## the gas-phase ion-pair formation e⁻ + CuClBr → CuCl⁺ + Br⁻ + e⁻
B2GP-PLYP-D3(BJ)//ωB97X-D3(BJ) results
remark: not checked against measurements
thermodynamic threshold energy at 0 K: 8.24 eV